Simulation summary

| formula | space group | functional | volume [Å³/atom] |
|---|---|---|---|
| Gd7Ti5O20 | Pmc21 | r²SCAN | 14 |